DFT results

Task: estimate the r²SCAN+rVV10 result for V_S (q = 0) in CaPbS₂ in I4₁/amd, #141.
Answer: ΔM_tot per vacancy 0.00 μ_B